Calculated properties

zinc-blende SiGe, silicon vacancy, an ordered alloy, charge -3, spin 1/2, about C2v symmetry, nucleus: Ge with 4 Si at 2.40 to 2.41 Å, 4.16 Å from the atom with the most spin, mean of 4 alike
functional: HSE06 hybrid DFT
remark: the isotropic part lacks core polarization
isotropic ⁷³Ge hyperfine constant: -6.37 MHz
anisotropic ⁷³Ge hyperfine coupling constant b (A∥ = a + 2b): -1.01 MHz